Calculated properties

[rev-vdW-DF2] the reaction Mo((CH3)3CN)2(N(CH3)2)2(g) + 12 O2(g) → Mo(s) + 12 CO2(g) + 15 H2(g) + 2 N2(g) (remark: this method missed its lab check, putting depositions too far uphill): ZPE-uncorrected reaction energy (electronic energies only) = -41.56 eV, ΔG at 200 °C with each gas at 1 bar = -53.37 eV, ΔG at 300 °C with each gas at 1 bar = -55.27 eV, ΔG at 400 °C with each gas at 1 bar = -57.21 eV
[r²SCAN on HSE06 geometries] rutile GeO2 [P42/mnm], Ir on Ge's site, charge +1, spin 1, about D2h symmetry, nucleus: O with 2 Ge at 1.91 Å and 1 Ir at 1.92 Å, 1.92 Å from the atom with the most spin, mean of 2 alike: ¹⁷O CQ = 6.77 MHz, integrated spin magnetization in the atom's Voronoi volume = 0.133 electrons
[LC-ωPBE-D3(BJ)/SMD//B3LYP-D4] the aqueous cleavage of the Ge-N bond of Ge(OH)3-NHGeH3 (a cluster model of germanium oxynitride) by water, 3 further explicit waters, in pure water, associative path (remark: this method missed its lab check; the change with temperature is unreliable): log₁₀(k_TST/s⁻¹) per bond (pure H₂O, 80 °C) = 2.9, log₁₀(k_TST/s⁻¹) per bond (pure H₂O, 160 °C) = 2.9
[r²SCAN+rVV10] a single Sb adatom on Zn(0001) (remark: not checked against measurements): adatom binding energy relative to the free atom (negative = bound) = -2.314 eV
[r²SCAN+rVV10//rev-vdW-DF2] reaction Rh(C2H4)2(Cp)* → Rh(C2H4)2* + (Cp)* on Rh(111) precovered with 5.1 H per nm², simulation cell of 1.57 nm² in the surface plane (remark: the same calculation in rev-vdW-DF2 missed its lab check on clean surfaces' barriers; the path may rise further; any barrier to entering the layer is left out; only an estimate, as no saddle converged; the slab's lower magnetic state isn't used): transition-state energy referenced to the vapour-phase reactant = -1.01 eV
[HISS] an O vacancy near the interface of HfO2/SiO2 on Si(001), 2.3 Å into the amorphous SiO2 from interface 3, the second interface of SiO2 with HfO2, at a site bonded to 2 Si, Fermi level at the VBM of Si, against O2 molecules (remark: one site in one model; not converged with the cell's size; not checked against measurements): formation energy of the +1 charge state = 6.91 eV
[DFT (r2SCAN)] amorphous In-Zn oxide (In:Zn = 2:1), Zn atom (bonded to 4 O; 3.68 Å from the defect) at two interstitial H from a split H2 (charge 0; as one H on metal and a hydroxyl; the metals nearest to either H are Zn at 1.8 Å, In at 2.0 Å, Zn at 2.5 Å, In at 2.6 Å and In at 2.6 Å) (remark: such values missed their lab check; a learned potential made the glass): ⁶⁷Zn quadrupole coupling constant (C_Q) = 30.7 MHz, asymmetry parameter of the nuclear quadrupole interaction = 0.55
[LAK on r²SCAN geometries] amorphous In2O3, H on metal at interstitial H (charge -1) (remark: such values missed their lab check, which had only other elements; a learned potential made the glass; some sites aren't minima in HSE06; some sites include a lasting rearrangement of the glass; most sites probably have a lower form): ⟨abs(C_Q)⟩ of ²H over 3 sites bonded to 3 In = 0.031 MHz
[B3LYP-D4/C-PCM] third transition state in the aqueous cleavage of the Si-C bond of SiF3-CH2OH (a cluster model of a low-k film, as made or after a plasma) by F⁻, 3 further explicit waters, etchant at 1 mol/L, associative path; at this point: Si-C breaks and H transfer: internuclear distance of the scissile Si–C bond to the leaving group = 2.248 Å, unsigned wavenumber of the imaginary mode = 1505 cm-1
[r²SCAN+rVV10] amorphous SiO2 surface bearing 4.1 OH groups per nm², reaction O-H* + O-B(OH)2* → (O)2B(OH)* + H2O (condensation; following O-H* + BCl3 → O-BCl2* + HCl and then O-BCl2* + H2O → O-BCl(OH)* + HCl and then O-BCl(OH)* + H2O → O-B(OH)2* + HCl; the grafted B is bonded to one O of the surface), 1.45 nm² slab cell (remark: one patch of a glass that a learned potential made): Bader charge of the reacting H atom at the transition state = 0.65 e, Bader charge of the reacting B atom at the transition state = 2.44 e
[rev-vdW-DF2//r²SCAN+rVV10] β-ZrF4(100) decorated with a single ZrF4 unit, reaction Zr* + 4 F* + 4 iPrOH(g) → Zr(OiPr)4(g) + 4 HF(g) at the added Zr atom (originally bonded to 6 F), lateral cell area of 1.54 nm² (remark: r2SCAN+rVV10 missed its lab check on which materials etch): overall reaction energy per removed atom = 3.05 eV
[HSE06 on r²SCAN+rVV10 geometries] polar Pca2₁ HfO2 containing Nd on 6.25% of cation sites together with compensating O-site vacancies on 1.56% of O sites, (111) film, +2% biaxial strain, one Hf30Nd2O63 SQS, lowest-barrier unconstrained switching path found, 32 f.u. (remark: 4f levels left out): calculated band gap Eg (at the transition state) = 5.10 eV
[LDA on r²SCAN+rVV10 geometries] 180° polarization domain wall on the (010) plane of orthorhombic ZrO2 (space group No. 29, Pca2_1), wall model: tetragonal pattern reversed, polar layers in register (local Pbca symmetry), ε_biaxial = +2% across the polar axis (remark: not checked against measurements): domain-wall energy = 4.1 mJ/m²
[DFT (r2SCAN)] amorphous GaZnO_x (Ga/Zn = 2/1), O atom (bonded to 1 Ga and 2 Zn; 3.57 Å from the defect) at interstitial H (charge -1; as a hydroxyl; nearest metals Ga at 2.5 Å, Ga at 2.7 Å, Ga at 3.1 Å, Ga at 3.3 Å and Ga at 3.3 Å) (remark: such values missed their lab check; a learned potential made the glass; metals trap two of the electrons; includes a lasting rearrangement of the glass): ¹⁷O NMR quadrupolar coupling parameter C_Q = 5.34 MHz, asymmetry parameter of the nuclear quadrupole interaction = 0.66
[r²SCAN ΔSCF on r²SCAN+rVV10 geometries] clean rutile-TiO2(110) slab, Zn atom (in C2H5Zn; bonded to C, and to 2 O of the surface) of the adsorbed product of the step ZnEt2 → ZnEt* + Et*, surface coverage 0.87 nm⁻² (remark: its lab check passed, but had no case like this; its calibration, in a metal, may not carry over; the product may have lower forms): EB(Zn 2p3/2) (adsorbate-free surface E_vac = 0, calibrated to one experimental line) = 1027.72 eV
[RPBE] a single B adatom on Pd(100) (remark: the same calculation in r2SCAN+rVV10 missed its lab check on barriers; the saddle lies beneath the surface; the program warned about an electronic state; the slab's magnetism may be an artefact): lowest hopping diffusion barrier = 0.773 eV
[HSE06 ΔSCF] (110)Si/SiO2 structure, O atom (bonded to 2 Si at 1.60 to 1.72 Å with an angle of 138°; 3.4 Å from the defect's centre; 0.1 Å into the amorphous SiO2 from the interface) at interstitial H (charge -1; 2.6 Å into the Si from the interface) in a stack (remark: atoms' shifts narrowly missed their lab check; one small model of the interface): ΔEB(O 1s) referenced to the average line position inside the a-SiO2 layer without the defect = -2.31 eV
[r²SCAN ΔSCF on r²SCAN+rVV10 geometries] adsorbate-free Ta (110) facet, C atom (in C10H8Mg; bonded to 2 C and Mg, and to 3 Ta of the surface; one of 2 alike) of reacted MgCp2 (split into C10H8Mg (on Ta) and 2 × H (on Ta)), surface coverage 0.81 nm⁻² (remark: not checked against measurements; other products may be lower): core-level C 1s binding-energy shift (relative to C bonded to H, 2 C and Mg in gaseous MgCp2, after adding the adsorbate-free surface's work function) = -1.44 eV, initial-state part of the C 1s shift (relative to C bonded to H, 2 C and Mg in gaseous MgCp2, after adding the adsorbate-free surface's work function) = 1.56 eV, final-state (screening) part of the C 1s shift (relative to C bonded to H, 2 C and Mg in gaseous MgCp2, after adding the adsorbate-free surface's work function) = -3.00 eV
[optB88-vdW//rev-vdW-DF2] reaction Al(CH3)2Cl* → Al(CH3)Cl* + CH3* on Al-terminated γ-TiAl(110) precovered with 6.6 I per nm², simulation cell of 1.37 nm² in the surface plane (remark: the same calculation in rev-vdW-DF2 missed its lab check on clean surfaces' barriers; the saddle has no imaginary mode on a rigid slab; the surface itself rearranges; the layer rearranges into a higher form than its reference, and a lower one may exist; may include a further rebuilding of the surface; it binds differently on the clean surface): ΔEa,app (covered − clean), with gas-phase reference states = 2.64 eV
[HSE06 on r²SCAN geometries] silicon carbide [F-43m], helium interstitial at the C-core 90-degree Shockley partial, Burgers vector 1/6⟨112⟩, line along ⟨110⟩, glide plane (111), core structure: glide set, with the double-period reconstruction, one defect per 12.3 Å of line (remark: the same calculation in r2SCAN missed its lab check in Si): dislocation binding energy of the defect with charge 0, positive if attractive = 1.15 eV
[rev-vdW-DF2//r²SCAN+rVV10] amorphous Si2N2O with surface concentrations [NH2] = 1.7 nm⁻², [OH] = 3.4 nm⁻² and [NH] = 3.4 nm⁻², etch step (*N)(*O)2Si(NH2) + HF(g) → (*N)(*O)2SiF + NH3(g) (HF replacing NH2, with a neighbouring group of the surface as the proton's relay), Si center, neighbors before reaction O (1.63 Å), O (1.64 Å), N (1.71 Å) and N (1.72 Å), scission of the 1.71 Å bond, 1.18 nm² cell (remark: not checked against measurements; its edge-sharing tetrahedra may be unusually reactive; one patch of a glass that a learned potential made; one site of one small amorphous model; the surface is metastable, as it has a lower form): relative energy of the separated products (separated reactants = 0) = -0.81 eV, energy change on forming the adsorbed products from the separated reactants = -1.17 eV, E_des of the gaseous product = 0.36 eV
[r²SCAN ΔSCF on r²SCAN+rVV10 geometries] SH/H-terminated Ge(100)-(2×1) (one of each per dimer, all SH on the same side of the dimer row), surface S atom (bonded to Ge, and to In of the adsorbate; accepting an H bond from S; 0.1 Å below the adsorbate-free surface's top heavy atom) beside the adsorbed product of the step S-H* + InMe3 → S-InMe2* + CH4, surface coverage 0.78 nm⁻² (remark: its lab check passed, but had no case like this; the product may have lower forms): EB(S 2p3/2) (adsorbate-free surface E_vac = 0, calibrated to one experimental line) = 165.93 eV
[DFT (r2SCAN)] palladium silicide [P-62m], Pt_Pd, lowest-energy inequivalent site, rich limits bounded by the elemental phases or spontaneous vacancy formation, competing compounds not considered (remark: not checked against measurements): Pt impurity formation energy in the Pd-rich limit, referenced to bulk Pt = -0.17 eV, Pt impurity formation energy in the Si-rich limit, referenced to bulk Pt = -1.21 eV
[DFT (r2SCAN)] titanium nitride [Fm-3m], (100) cleavage through a layer of substitutional F on N sites, F sheet, 2.79 per nm² or 1 per 4 primitive cells of the plane, charge-balanced cell, cut between atomic planes 2.12 Å apart, Ti and N outermost on either side, F still inside the crystal prior to cleavage: partial charge on fluorine from Bader analysis = -0.89 e, d_min(F-Ti) = 2.278 Å, sheet-normal dilatation = 0.08 Å
[binary-encounter-Bethe (BEB) theory on G0W0 levels//ωB97X-D3(BJ)] gaseous SbS, name: antimony monosulfide (remark: this method missed its lab check): maximum total EI cross section = 9.49 Å²
[binary-encounter-Bethe (BEB) theory on G0W0 levels//ωB97X-D3(BJ)] gaseous GeCl3(NMe2), name: trichloro(dimethylamino)germane (remark: not checked against measurements): total electron impact ionisation cross-section at 10 eV = 0.0568 Å², total electron impact ionisation cross-section at 12 eV = 0.339 Å², total electron impact ionisation cross-section at 15 eV = 2.59 Å², total electron impact ionisation cross-section at 20 eV = 7.58 Å², total electron impact ionisation cross-section at 30 eV = 14.6 Å², total electron impact ionisation cross-section at 50 eV = 20.2 Å²
[r²SCAN ΔSCF] In-Ga-Zn oxide (amorphous, 2:1:3 metal atomic ratio), metal atom (of those within 4 Å) whose 1s level changes most at interstitial H (charge +1) (remark: not checked against measurements; a learned potential made the glass; some sites include a lasting rearrangement of the glass): Ga 2p binding energy shift scatter (1σ, 4 sites where the selected atom is Ga) = 0.22 eV, In 3d binding energy shift scatter (1σ, 12 sites where the selected atom is In) = 0.32 eV
[RPBE] N diffusion along the coincidence interface of Ru(0001) with Si-terminated 3C-SiC(111), 4:3 coincidence cell, rotation angle 30°, SiC strained by 1.4% and 1.4% (remark: the same calculation in r2SCAN missed its lab check; an idealized interface): energy of substitutional N above the most favourable N configuration there = 1.38 eV, ΔE(N_i) relative to the most stable N state there = 0.00 eV
[DFT (PBEsol)] aluminum arsenide [F-43m], under [111] uniaxial compressive stress: compressive Cauchy stress at a compressive strain of 0.8% = 0.99 GPa, compressive Cauchy stress at a compressive strain of 2% = 2.50 GPa, compressive Cauchy stress at a compressive strain of 4% = 5.01 GPa, compressive Cauchy stress at a compressive strain of 6% = 7.48 GPa, compressive Cauchy stress at a compressive strain of 8% = 9.79 GPa, compressive Cauchy stress at a compressive strain of 10% = 12.1 GPa
[DFT (r2SCAN)] amorphous GaZnO_x (Ga/Zn = 5/1), Ga atom (bonded to 4 O; 2.53 Å from the defect) at interstitial H (charge +1; as a hydroxyl; nearest metals Ga at 2.5 Å, Ga at 2.6 Å, Ga at 2.6 Å, Ga at 2.7 Å and Ga at 3.3 Å) (remark: such values missed their lab check; a learned potential made the glass; includes a lasting rearrangement of the glass): ⁷¹Ga quadrupole coupling C_Q (eQV_zz/h) = 29.5 MHz, asymmetry parameter of the nuclear quadrupole interaction = 0.40
[DFT (r2SCAN)] diamond cubic silicon [Fd-3m], Br_Si, q = +2, 1 unpaired spin: d(Br–Si) to the closest Si atom = 2.60 Å, bromine–silicon separation for the 2nd through 4th closest neighboring silicon atoms = 2.76 Å
[DFT (r2SCAN)] magnesium fluoride [P42/mnm], rutile-type structure, shear on (010) along [001], other stresses relaxed: shear stress (true) at 1.4% applied shear strain = 0.82 GPa, shear stress (true) at 3.5% applied shear strain = 2.04 GPa, shear stress (true) at 7% applied shear strain = 4.03 GPa, shear stress (true) at 10.5% applied shear strain = 5.92 GPa, shear stress (true) at 14% applied shear strain = 7.69 GPa, shear stress (true) at 17.5% applied shear strain = 9.29 GPa